DFT results

[evGW@r2SCAN] Ge1 O5 Sr1 Zr1 [C2/c], Bi atom occupying a Zr lattice site, 1 in 4: calculated max. energy gap near EF = 2.370 eV, calculated energy gap between occupied and unoccupied states = 2.285 eV
[TPSSh] As1 Bi1 O5 Sr1 [P1̄]: calculated max. energy gap near EF = 4.287 eV, calculated energy gap between occupied and unoccupied states = 4.287 eV
[r2SCAN] Pb8 S1 Se6 Te1 [Cmmm], neutral missing Se atom (site 2 of 2), 32-atom cell: mean outward displacement of first-shell atoms from the defect site = -0.073 angstrom, greatest distance moved by any host atom = 0.248 angstrom
[BLYP] Ca1 La1 Si2 [Cmcm]: calculated energy gap = 0.00 eV
[r2SCAN] ordered HfSi₀.₅Ge₀.₅ [P4/mmm]: density of states within about 0.4 eV of the Fermi energy = 0.235 states/eV per atom, Voigt–Reuss–Hill shear modulus = 51.84 GPa, polycrystalline Young's modulus (Hill) = 136.6 GPa, mixing energy relative to HfSi and HfGe in the Fm3̄m structure = 1.662 meV atom⁻¹, ν (Hill average) = 0.317, longitudinal wave velocity of the polycrystalline aggregate = 4.446 km s⁻¹
[PBEsol] PtTe [P42/mmc], (101) surface, 6.8 Å film: work function φ = 5.02 eV
[r2SCAN] Co1 La1 Pd1 Sb2 [Cmme], Fe atom occupying a Co lattice site, 1 in 6: density of states within about 0.4 eV of the Fermi energy = 0.509 states/eV per atom
[r2SCAN] Ge2 Si1 [C222₁]: atomic volume = 19.9 Å³/atom
[HSE12s] Ta2W3, (001) film, about 8 Å thick ({100} on the underlying cubic axes), with Nb for the outermost W: work function φ = 3.90 eV
[r2SCAN+D3(BJ)-ATM] Mo2 S10 Sn2 W1 [Cm], nanosheet, 2 layers: ionization energy = 5.92 eV
[r2SCAN+rVV10] dicalcium manganate (Ca₂MnO₄) [Pbam]: magnetic moment per atom = 0.43 Bohr magnetons per atom
[r2SCAN] Cd1 Hg6 Se4 Te8 Zn5 [Fmm2]: atomic volume = 30.3 Å³/atom
[HSE06] Co1 Nb1 [Pnma]: density of states within about 0.2 eV of the Fermi energy = 0.380 states/eV per atom
[r2SCAN] Al9 Sr1 Y2 [R3̄m], Ba atom occupying a Sr lattice site, 1 in 4: substitutional energy = 0.11 eV
[PET-OMat-S (machine-learned potential)] Ag1 Ga1 Se4 Zn2 [Pm], Ge atom occupying a Ga lattice site, 1 in 4: substitutional energy = 1.14 eV
[vdW-DF3-opt1] Al4 Ca2 Cu1 Pt3 [P4̄m2], neutral missing Al atom (site 1 of 3), 30-atom cell: density of states within about 0.4 eV of the Fermi energy = 0.474 states/eV per atom
[r2SCAN] Sc2Cu2Zn3 [C2/m], Al substituting for Zn (12-fold site), 1 in 12: density of states within about 0.4 eV of the Fermi energy = 0.563 states/eV per atom
[r2SCAN] Cd1 Pb4 Te5 [C2/m]: calculated energy gap = 0.74 eV
[SCAN+rVV10] vanadia (V₂O₅) [Cc], neutral missing O atom (site 5 of 5), 28-atom cell: net μ_spin per cell = 2 μB, maximum local spin moment = 0.891 μB
[HISS] Al3 In2 P3 Sb2 [R3m], (112̄0) surface plane, 8.3 Å film: calculated energy gap = 1.68 eV
[PBEsol] Ga6 P1 Sb5 [P3m1], neutral missing Sb atom (site 2 of 5), 36-atom cell, from the pure elements: defect formation enthalpy ΔHf = 2.43 eV
[BEEF-vdW] Ge2 Nb1 Ti2 [P4/mbm], (100) surface plane, 13.6 Å film: work function φ = 4.32 eV
[HSE06] Ag1 Cu1 [R3̄m], Cd atom occupying an Ag lattice site (site 3 of 3), 20% Cd: density of states within about 0.4 eV of the Fermi energy = 0.230 states/eV per atom
[PBEsol] Co2 Fe2 Ni1 Pt1 [P3̄m1], (112̄0) surface plane, 8.1 Å film: density of states within about 0.2 eV of the Fermi energy = 0.805 states/eV per atom, spin polarization near EF = -42.11 %, maximum local spin moment = 2.887 μB
[HSE06] ordered BaIn₀.₅Ga₁.₅ [Fmmm], neutral missing Ga atom (site 2 of 2), 24-atom cell, from the pure elements (remark: doubtful: it includes the strain energy of another functional's geometry): defect formation enthalpy ΔHf = 1.62 eV
[HSE06] Nb3V8Al [P3m1], Ti substituting for V (site 2 of 4), 1 in 24 (remark: doubtful: the cell isn't fully relaxed): substitutional energy = 0.54 eV
[r2SCAN] Ga4Al2BP7 [R3m], Sn substituting for Ga (site 4 of 4), 1 in 16 (remark: doubtful): substitutional energy = 1.84 eV
[B1WC] heterogenite-3R (HCoO₂), neutral missing O atom, 64-atom cell: calculated max. energy gap near EF = 2.734 eV, calculated energy gap between occupied and unoccupied states = 2.734 eV
[HSE06] half-Heusler ZrRuSb, Pb atom occupying a Sb lattice site, 12.5% Pb: density of states within about 0.4 eV of the Fermi energy = 0.905 states/eV per atom
[r2SCAN] Bi4 Cu4 Hf2 O8 S3 Se1 [Amm2]: atomic volume = 14.6 Å³/atom
[AK13] cubic zinc(II) selenide, Ni atom occupying a Zn lattice site, 6.25% Ni: net μ_spin per cell = 2 μB, maximum local spin moment = 1.318 μB
[PBEsol] O4 Sb1 Sc1 [I4₁md], neutral missing Sb atom, 24-atom cell, from the pure elements: defect formation enthalpy ΔHf = 12.87 eV